Calculated properties

| formula | space group | case | functional | remark | result |
|---|---|---|---|---|---|
| pilsenite (Bi$_4$Te$_3$) | - | negative charge carriers (e⁻) | r²SCAN + SOC | The undoped crystal's own electrons and holes change the coefficient by 10 μV/K or more up to 10¹⁹ per cm³ at 300 K, up to 10²⁰ at 600 K and up to 10²⁰ at 900 K, and the second set's often at heavier doping and lower temperature too. Those values hang on the overlap, and on giving electrons and holes the same relaxation time. r2SCAN can close a real gap | Seebeck coefficient at 600 K and a carrier concentration of 1e+18 cm⁻³ -75 μV/K; Seebeck coefficient at 600 K and a carrier concentration of 1e+19 cm⁻³ -87 μV/K; Seebeck coefficient at 600 K and a carrier concentration of 1e+20 cm⁻³ -135 μV/K; Seebeck coefficient at 600 K and a carrier concentration of 1e+21 cm⁻³ -68 μV/K |
| SnZnAg$_2$Te$_2$S$_2$ | No. 42 | - | r²SCAN + SOC | The undoped crystal's own electrons and holes change the coefficient by 10 μV/K or more up to 10²⁰ per cm³ at 300 K, up to 10²⁰ at 600 K and up to 10²⁰ at 900 K, and the second set's often at heavier doping and lower temperature too. Those values hang on the overlap, and on giving electrons and holes the same relaxation time. r2SCAN can close a real gap. HSE06 gives these bands a gap of 0.24 eV | Seebeck coefficient S (undoped, DOS scattering, 300 K) -58 μV/K; Seebeck coefficient S (undoped, DOS scattering, 600 K) -30 μV/K; Seebeck coefficient S (undoped, DOS scattering, 900 K) -25 μV/K |
| chalcopyrite GaAgSe$_2$ | - | - | r²SCAN + SOC | The undoped crystal's own electrons and holes change the coefficient by 10 μV/K or more up to 10¹⁸ per cm³ at 900 K, and the second set's often at heavier doping and lower temperature too. Those values hang on the gap, and on giving electrons and holes the same relaxation time. r2SCAN usually makes a gap too narrow. HSE06 gives these bands a gap of 1.37 eV | Seebeck coefficient S (undoped, DOS scattering, 600 K) -667 μV/K; Seebeck coefficient S (undoped, DOS scattering, 900 K) -430 μV/K |
| PtAgAsO$_6$ | No. 163 | - | r2SCAN | - | net spin moment 0.00 μ_B/atom |
| BiInS | C2/m | at 600 K | r²SCAN+rVV10 | - | upper cut-off frequency enclosing 50% of the integrated spectral thermal conductivity κ(ω) for 100 nm grains 32 cm^-1; upper cut-off frequency enclosing 90% of the integrated spectral thermal conductivity κ(ω) for 100 nm grains 89 cm^-1 |
| VZrGe | No. 139 | - | r2SCAN | - | F$_{vib}$(50 K) 37 meV/atom; F$_{vib}$(100 K) 35 meV/atom; F$_{vib}$(200 K) 21 meV/atom; F$_{vib}$(298 K) -4 meV/atom; F$_{vib}$(600 K) -121 meV/atom; F$_{vib}$(1000 K) -336 meV/atom |
| cubic perovskite CaCsH$_3$ | - | T = 300 K | r2SCAN | - | lattice thermal conductivity κ$_L$ 6.9 W m-1 K-1; lattice thermal conductivity without isotope scattering 7.5 W m-1 K-1; lattice thermal conductivity κ$_L$ for 100 nm grains 4.7 W m-1 K-1; phonon thermal diffusivity D$_{ph}$ 5.0 mm²/s; isochoric heat capacity Cv 1.38 MJ/(m³ K); specific-heat-weighted anharmonic phonon linewidth in percent of frequency 4.9 |
| NdGa$_3$B$_4$O$_{12}$ | No. 155 | - | HSE06 | - | ε$_{inf}$ 3.25; index of refraction 1.80; birefringence δ 0.080; below-gap reflectance 0.082; electronic dipole polarizability 20.0 Å³ per formula unit |
| SnGe$_2$F$_6$ | No. 15 | p-type transport | r²SCAN + SOC | - | Seebeck coefficient at 300 K and a carrier concentration of 1e+18 cm⁻³ 664 μV/K; Seebeck coefficient at 300 K and a carrier concentration of 1e+19 cm⁻³ 466 μV/K; Seebeck coefficient at 300 K and a carrier concentration of 1e+20 cm⁻³ 270 μV/K; Seebeck coefficient at 300 K and a carrier concentration of 1e+21 cm⁻³ 93 μV/K |
| ThV$_2$O$_7$·2H$_2$O | No. 2 | - | r2SCAN | - | highest polar LO phonon frequency 3707 cm^-1 |
| SnSiSe$_4$ | No. 112 | - | r²SCAN + SOC | The undoped crystal's own electrons and holes change the coefficient by 10 μV/K or more up to 10¹⁸ per cm³ at 600 K and up to 10¹⁹ at 900 K, and the second set's often at heavier doping and lower temperature too. Those values, of which some even have their sign reversed, hang on the gap, and on giving electrons and holes the same relaxation time. r2SCAN usually makes a gap too narrow. HSE06 gives these bands a gap of 1.21 eV | Seebeck coefficient S (undoped, DOS scattering, 600 K) -536 μV/K; Seebeck coefficient S (undoped, DOS scattering, 900 K) -341 μV/K |
| gamma-In$_2$Se$_3$ | No. 169 | T = 600 K | r²SCAN+rVV10 | - | median mean free path of heat carriers 30 nm; median speed of heat-carrying phonons 1.5 km s⁻¹; κ-weighted median phonon relaxation time 18 ps |